Compound, System, Functional, Remark, Result
Ga2O3 in the amorphous state, "O atom (neighbours Ga at 1.86 Å (which has 4 O), Ga at 1.91 Å (4 O), Ga at 2.06 Å (4 O); 5.71 Å from the defect) at an O vacancy holding one H (charge 0; as H on metal; the missing O was bonded to 3 Ga; nearest metals Ga at 1.5 Å, Ga at 2.0 Å, Ga at 3.0 Å, Ga at 3.2 Å and Ga at 3.3 Å)", LAK on r2SCAN geometries, a learned potential made the glass; this form is never the stable one in HSE06, net s spin on the atom (in its PAW sphere) 0.020 electrons; net p spin on the atom (in its PAW sphere) 0.069 electrons
amorphous Ga-Zn-O with Ga:Zn = 5:1, "Ga atom (neighbours O at 1.87, 1.87, 1.91 and 1.97 Å; nearest metal Ga at 2.69 Å; 4.82 Å from the defect) at an O vacancy holding one H (charge 0; as H on metal; the missing O was bonded to 3 Ga; nearest metals Ga at 1.5 Å, Ga at 2.9 Å, Ga at 3.1 Å, Ga at 3.2 Å and Ga at 3.3 Å)", LAK on r2SCAN geometries, a learned potential made the glass; this form is never the stable one in HSE06, net s spin on the atom (in its PAW sphere) 0.032 electrons; net p spin on the atom (in its PAW sphere) 0.041 electrons; net d spin on the atom (in its PAW sphere) 0.021 electrons
a-In–Ga–Zn–O with cation ratio In:Ga:Zn = 4:1:1, "Ga atom (neighbours O at 1.83, 1.90 and 1.94 Å; nearest metal In at 2.66 Å; 3.15 Å from the defect) with the most spin in its sphere at an O vacancy holding one H (charge 0; as H on metal; the missing O was bonded to 3 In; nearest metals In at 1.9 Å, In at 2.3 Å, In at 2.8 Å, In at 3.1 Å and Ga at 3.1 Å)", LAK on r2SCAN geometries, a learned potential made the glass; the structure isn't a minimum in HSE06; this form is never the stable one in HSE06, net s spin on the atom (in its PAW sphere) 0.056 electrons; net p spin on the atom (in its PAW sphere) 0.074 electrons; net d spin on the atom (in its PAW sphere) 0.024 electrons
a-In–Ga–Zn–O with cation ratio In:Ga:Zn = 4:2:3, "In atom (neighbours O at 2.09, 2.10, 2.11, 2.23 and 2.38 Å; nearest metal In at 3.33 Å; 7.32 Å from the defect) at an O vacancy holding one H (charge 0; as H on metal; the missing O was bonded to 3 In; nearest metals In at 2.1 Å, In at 2.2 Å, In at 2.3 Å, Ga at 3.0 Å and Zn at 3.4 Å)", LAK on r2SCAN geometries, a learned potential made the glass; it may ionize in a larger cell; this form is never the stable one in HSE06, net s spin on the atom (in its PAW sphere) 0.003 electrons; net p spin on the atom (in its PAW sphere) 0.000 electrons; net d spin on the atom (in its PAW sphere) 0.000 electrons
amorphous In-Ga-O with In:Ga = 1:2, "In atom (neighbours O at 2.14, 2.15, 2.20 and 2.22 Å; H at 2.42 Å; nearest metal Ga at 3.02 Å; 2.26 Å from the defect) with the most spin in its sphere at an O vacancy holding one H (charge 0; as H on metal; the missing O was bonded to 1 In and 3 Ga; nearest metals Ga at 1.4 Å, Ga at 2.2 Å, In at 2.3 Å, Ga at 2.7 Å and Ga at 3.3 Å)", r²SCAN, a learned potential made the glass; it may ionize in a larger cell; this form is never the stable one in HSE06, net s spin on the atom (in its PAW sphere) 0.173 electrons; net p spin on the atom (in its PAW sphere) 0.066 electrons; net d spin on the atom (in its PAW sphere) 0.006 electrons
amorphous Ga-Zn-O with Ga:Zn = 1:5, "Zn atom (neighbours O at 1.94, 1.94, 1.94 and 2.11 Å; nearest metal Zn at 2.86 Å; 7.27 Å from the defect) at an O vacancy holding one H (charge 0; as H on metal; the missing O was bonded to 1 Ga and 2 Zn; nearest metals Zn at 1.8 Å, Zn at 2.1 Å, Zn at 2.7 Å, Ga at 2.7 Å and Zn at 2.8 Å)", HSE06 on r2SCAN geometries, a learned potential made the glass; this form is never the stable one in HSE06, net s spin on the atom (in its PAW sphere) 0.002 electrons; net p spin on the atom (in its PAW sphere) 0.003 electrons; net d spin on the atom (in its PAW sphere) 0.002 electrons
a-In–Ga–Zn–O with cation ratio In:Ga:Zn = 2:1:1, "Ga atom (neighbours O at 1.86, 1.87, 1.95, 1.95 and 1.97 Å; nearest metal In at 2.95 Å; 5.31 Å from the defect) at an O vacancy with one H 2.4 Å away (charge 0; as H on metal; the missing O was bonded to 1 In and 2 Ga; the metals nearest to the vacant site are In at 1.8 Å, In at 2.4 Å, Ga at 2.6 Å, Zn at 3.0 Å and Ga at 3.5 Å)", r²SCAN, a learned potential made the glass; this form is never the stable one in HSE06, net s spin on the atom (in its PAW sphere) 0.001 electrons; net p spin on the atom (in its PAW sphere) 0.001 electrons; net d spin on the atom (in its PAW sphere) 0.001 electrons
a-In–Ga–Zn–O with cation ratio In:Ga:Zn = 10:1:1, "O atom (neighbours Zn at 1.92 Å (which has 4 O), Ga at 1.94 Å (4 O), In at 2.24 Å (4 O), In at 2.28 Å (5 O); 3.47 Å from the defect) at an O vacancy holding one H (charge 0; as H on metal; the missing O was bonded to 2 In and 1 Ga; nearest metals In at 2.1 Å, Ga at 2.2 Å, In at 2.4 Å, Zn at 3.8 Å and In at 3.9 Å)", r²SCAN, a learned potential made the glass; it may ionize in a larger cell; this form is never the stable one in HSE06, net s spin on the atom (in its PAW sphere) 0.008 electrons; net p spin on the atom (in its PAW sphere) 0.063 electrons
amorphous InGaZnO4 of low density (5.24 g/cm³), "O atom (neighbours Ga at 1.79 Å (which has 4 O), Ga at 1.92 Å (5 O), In at 2.23 Å (4 O); 3.41 Å from the defect) at an O vacancy with one H 3.9 Å away (charge 0; as H on metal; the missing O was bonded to 1 In, 2 Ga and 1 Zn; the metals nearest to the vacant site are In at 2.0 Å, Zn at 2.3 Å, Zn at 2.4 Å, In at 2.6 Å and Zn at 3.5 Å)", LAK on r2SCAN geometries, a learned potential made the glass; it may ionize in a larger cell; this form is never the stable one in HSE06, net s spin on the atom (in its PAW sphere) 0.005 electrons; net p spin on the atom (in its PAW sphere) 0.035 electrons
a-In–Ga–Zn–O with cation ratio In:Ga:Zn = 1:3:2, "O atom (neighbours Ga at 1.82 Å (which has 3 O), Ga at 1.89 Å (4 O), Zn at 2.00 Å (3 O); 2.74 Å from the defect) with the most spin in its sphere at an O vacancy with one H 4.2 Å away (charge 0; as H on metal; the missing O was bonded to 2 In and 1 Ga; the metals nearest to the vacant site are Ga at 1.9 Å, Zn at 1.9 Å, Zn at 2.3 Å, In at 3.1 Å and Ga at 3.8 Å)", HSE06 on r2SCAN geometries, a learned potential made the glass; this form is never the stable one in HSE06, net s spin on the atom (in its PAW sphere) 0.008 electrons; net p spin on the atom (in its PAW sphere) 0.104 electrons
amorphous In-Ga-Zn oxide (In:Ga:Zn = 1:4:1), "O atom (neighbours Ga at 1.99 Å (which has 4 O), Zn at 2.09 Å (4 O), In at 2.17 Å (5 O), Ga at 2.24 Å (6 O), In at 2.58 Å (5 O); 2.97 Å from the defect) at an O vacancy holding one H (charge 0; as H on metal; the missing O was bonded to 1 In, 1 Ga and 1 Zn; nearest metals In at 1.9 Å, Ga at 1.9 Å, Zn at 2.3 Å, Ga at 3.5 Å and Ga at 3.7 Å)", r²SCAN, a learned potential made the glass; it may ionize in a larger cell; this form is never the stable one in HSE06, net s spin on the atom (in its PAW sphere) 0.014 electrons; net p spin on the atom (in its PAW sphere) 0.049 electrons
amorphous In-Zn-O with In:Zn = 1:3, "Zn atom (neighbours O at 1.93 and 1.93 Å; H at 1.66 Å; nearest metal Zn at 2.58 Å; 1.64 Å from the defect) at an O vacancy holding one H (charge 0; as H on metal; the missing O was bonded to 1 In and 3 Zn; nearest metals Zn at 1.6 Å, In at 2.1 Å, Zn at 2.1 Å, Zn at 2.1 Å and Zn at 3.1 Å)", r²SCAN, a learned potential made the glass; it may ionize in a larger cell; this form is never the stable one in HSE06, net s spin on the atom (in its PAW sphere) 0.023 electrons; net p spin on the atom (in its PAW sphere) 0.041 electrons; net d spin on the atom (in its PAW sphere) 0.013 electrons
a-In–Ga–Zn–O with cation ratio In:Ga:Zn = 5:1:6, "In atom (neighbours O at 2.18, 2.19, 2.20, 2.25 and 2.28 Å; H at 2.06 Å; nearest metal Zn at 2.90 Å; 2.06 Å from the defect) at an O vacancy holding one H (charge 0; as H on metal; the missing O was bonded to 2 In and 2 Zn; nearest metals Zn at 1.9 Å, In at 2.0 Å, In at 2.0 Å, Zn at 2.3 Å and Zn at 3.1 Å)", r²SCAN, a learned potential made the glass; it may ionize in a larger cell; this form is never the stable one in HSE06, net s spin on the atom (in its PAW sphere) 0.006 electrons; net p spin on the atom (in its PAW sphere) 0.008 electrons; net d spin on the atom (in its PAW sphere) 0.003 electrons
amorphous Ga-Zn-O with Ga:Zn = 1:2, "O atom (neighbours Ga at 1.83 Å (which has 3 O), Ga at 1.88 Å (5 O), Zn at 2.01 Å (4 O); 2.88 Å from the defect) at an O vacancy holding one H (charge 0; as H on metal; the missing O was bonded to 3 Ga; nearest metals Ga at 1.7 Å, Ga at 1.9 Å, Ga at 2.3 Å, Zn at 3.4 Å and Zn at 3.7 Å)", LAK on r2SCAN geometries, a learned potential made the glass; it may ionize in a larger cell; this form is never the stable one in HSE06, net s spin on the atom (in its PAW sphere) 0.010 electrons; net p spin on the atom (in its PAW sphere) 0.040 electrons
amorphous Ga-Zn oxide (Ga:Zn = 1:1), "Zn atom (neighbours O at 1.92, 1.98, 1.99 and 1.99 Å; nearest metal Zn at 2.97 Å; 4.12 Å from the defect) at an O vacancy holding one H (charge 0; as H on metal; the missing O was bonded to 2 Ga and 1 Zn; nearest metals Ga at 1.9 Å, Ga at 2.0 Å, Zn at 3.4 Å, Ga at 3.7 Å and Ga at 3.7 Å)", r²SCAN, a learned potential made the glass; this form is never the stable one in HSE06, net s spin on the atom (in its PAW sphere) 0.002 electrons; net p spin on the atom (in its PAW sphere) 0.001 electrons; net d spin on the atom (in its PAW sphere) 0.000 electrons
amorphous Ga-Zn-O with Ga:Zn = 2:1, "Ga atom (neighbours O at 1.80, 1.81, 1.90 and 1.96 Å; nearest metal Zn at 2.89 Å; 4.81 Å from the defect) at an O vacancy (charge +1; the missing O was bonded to 2 Ga and 1 Zn; nearest metals Ga at 1.7 Å, Zn at 2.3 Å, Ga at 3.1 Å, Ga at 3.3 Å and Ga at 3.4 Å)", LAK on r2SCAN geometries, a learned potential made the glass; it may ionize in a larger cell; this form is never the stable one in HSE06, net s spin on the atom (in its PAW sphere) 0.003 electrons; net p spin on the atom (in its PAW sphere) 0.001 electrons; net d spin on the atom (in its PAW sphere) 0.000 electrons
a-In–Ga–Zn–O with cation ratio In:Ga:Zn = 3:2:1, "In atom (neighbours O at 2.10, 2.13, 2.17, 2.21, 2.24 and 2.53 Å; nearest metal Ga at 3.02 Å; 5.0 Å from the defect) at an O vacancy with one H 3.4 Å away (charge 0; as H on metal; the missing O was bonded to 2 In and 2 Ga; the metals nearest to the vacant site are Ga at 1.9 Å, In at 2.0 Å, Zn at 2.2 Å, Ga at 2.9 Å and Zn at 3.7 Å)", LAK on r2SCAN geometries, a learned potential made the glass; this form is never the stable one in HSE06, net s spin on the atom (in its PAW sphere) 0.003 electrons; net p spin on the atom (in its PAW sphere) 0.001 electrons; net d spin on the atom (in its PAW sphere) 0.000 electrons
amorphous In-Zn-O with In:Zn = 2:1, "In atom (neighbours O at 2.08, 2.12, 2.13, 2.19 and 2.28 Å; nearest metal In at 3.29 Å; 4.27 Å from the defect) at an O vacancy with one H 2.6 Å away (charge 0; as H on metal; the missing O was bonded to 3 In and 1 Zn; the metals nearest to the vacant site are In at 1.8 Å, Zn at 1.9 Å, In at 2.2 Å, In at 2.7 Å and In at 3.4 Å)", LAK on r2SCAN geometries, a learned potential made the glass; the structure isn't a minimum in HSE06; it may ionize in a larger cell; this form is never the stable one in HSE06, net s spin on the atom (in its PAW sphere) 0.003 electrons; net p spin on the atom (in its PAW sphere) 0.001 electrons; net d spin on the atom (in its PAW sphere) 0.000 electrons
amorphous In-Zn-O with In:Zn = 1:2, "In atom (neighbours O at 2.05, 2.11, 2.13, 2.22 and 2.24 Å; nearest metal Zn at 3.06 Å; 4.64 Å from the defect) at an O vacancy with one H 2.7 Å away (charge 0; as H on metal; the missing O was bonded to 1 In and 3 Zn; the metals nearest to the vacant site are Zn at 1.8 Å, Zn at 1.9 Å, Zn at 1.9 Å, In at 2.6 Å and In at 2.9 Å)", r²SCAN, a learned potential made the glass; it may ionize in a larger cell; this form is never the stable one in HSE06, net s spin on the atom (in its PAW sphere) 0.004 electrons; net p spin on the atom (in its PAW sphere) 0.000 electrons; net d spin on the atom (in its PAW sphere) 0.000 electrons
a-In–Ga–Zn–O with cation ratio In:Ga:Zn = 2:3:1, "H atom (neighbours Ga at 1.65 Å (which has 3 O), In at 1.95 Å (5 O); nearest O at 2.58 and 2.62 Å) at an O vacancy with one H 3.0 Å away (charge 0; as H on metal; the missing O was bonded to 2 In, 1 Ga and 1 Zn; the metals nearest to the vacant site are In at 1.9 Å, In at 2.0 Å, In at 2.6 Å, In at 2.9 Å and In at 3.4 Å)", LAK on r2SCAN geometries, a learned potential made the glass; the structure isn't a minimum in HSE06; this form is never the stable one in HSE06, net s spin on the atom (in its PAW sphere) 0.004 electrons
amorphous In-Ga-O with In:Ga = 1:1, "Ga atom (neighbours O at 1.85, 1.85, 1.93 and 1.96 Å; nearest metal In at 3.05 Å; 1.97 Å from the defect) at an O vacancy with one H 3.2 Å away (charge 0; as H on metal; the missing O was bonded to 1 In and 2 Ga; the metals nearest to the vacant site are In at 1.6 Å, Ga at 2.0 Å, Ga at 2.7 Å, Ga at 3.5 Å and In at 3.7 Å)", HSE06 on r2SCAN geometries, a learned potential made the glass; this form is never the stable one in HSE06, net s spin on the atom (in its PAW sphere) 0.007 electrons; net p spin on the atom (in its PAW sphere) 0.021 electrons; net d spin on the atom (in its PAW sphere) 0.012 electrons
a-In–Ga–Zn–O with cation ratio In:Ga:Zn = 1:3:6, "O atom (neighbours Zn at 1.97 Å (which has 4 O), Zn at 1.98 Å (3 O), Zn at 2.03 Å (4 O), In at 2.14 Å (3 O); 3.14 Å from the defect) at an O vacancy holding one H (charge 0; as H on metal; the missing O was bonded to 4 Zn; nearest metals Zn at 1.8 Å, Zn at 2.2 Å, Zn at 2.8 Å, Zn at 2.9 Å and In at 3.4 Å)", LAK on r2SCAN geometries, a learned potential made the glass; it may ionize in a larger cell; this form is never the stable one in HSE06, net s spin on the atom (in its PAW sphere) 0.013 electrons; net p spin on the atom (in its PAW sphere) 0.084 electrons
amorphous In-Zn-O with In:Zn = 5:1, "O atom (neighbours In at 2.10 Å (which has 5 O), In at 2.17 Å (5 O), In at 2.27 Å (6 O), In at 2.34 Å (5 O); 2.79 Å from the defect) at an O vacancy with one H 3.6 Å away (charge 0; as H on metal; the missing O was bonded to 4 In; the metals nearest to the vacant site are In at 2.0 Å, In at 2.2 Å, In at 2.4 Å, In at 2.5 Å and In at 3.5 Å)", LAK on r2SCAN geometries, a learned potential made the glass; it may ionize in a larger cell; this form is never the stable one in HSE06, net s spin on the atom (in its PAW sphere) 0.005 electrons; net p spin on the atom (in its PAW sphere) 0.040 electrons
amorphous In-Ga-O with In:Ga = 1:5, "O atom (neighbours Ga at 1.87 Å (which has 4 O), Ga at 1.89 Å (4 O), In at 2.17 Å (4 O); 6.4 Å from the defect) at an O vacancy holding one H (charge 0; as H on metal; the missing O was bonded to 1 In and 2 Ga; nearest metals Ga at 1.9 Å, In at 2.2 Å, Ga at 2.3 Å, Ga at 3.1 Å and Ga at 3.5 Å)", LAK on r2SCAN geometries, a learned potential made the glass; this form is never the stable one in HSE06, net s spin on the atom (in its PAW sphere) 0.007 electrons; net p spin on the atom (in its PAW sphere) 0.049 electrons